Calculated properties

r²SCAN+rVV10 run on Fe(SCN)2 (space group C2/m, monoclinic) finished: sliding barrier ΔE_slide = 3.38 meV/Å², interlayer sliding barrier (at the harder gap if there are two) = 3.38 meV/Å²
r2SCAN run on CaTh2Sb3 (space group Immm, orthorhombic) finished: D_calc = 7.39 g cm⁻³, signed distance to the hull of all other phases (positive above) = 0 meV/atom, cohesion energy = 4.79 eV/atom, N(E_F) = 0.40 per eV per atom
r2SCAN run on Co3Ni2Pt (space group C2) finished: magnetic moment = 1.26 μB per atom
PBEsol run on Li4Lu5Zr10N20 (space group C2/m, monoclinic) finished: modulus of rigidity (G) = 78 GPa, tensile modulus = 197 GPa